Simulation summary

Within r2SCAN on HSE06 geometries, Zn on In's site next to a vacancy of In in bixbyite In2O3 (Ia-3) (charge -1, spin 1/2, on the In site with 6 O at a mean 2.18 Å and the In site with 6 O at a mean 2.19 Å, about C1 symmetry) is found to have a net spin on all the In atoms of -0.01 electrons, a net spin on all the O atoms of 1.00 electrons and a net spin on all the Zn atoms of 0.00 electrons.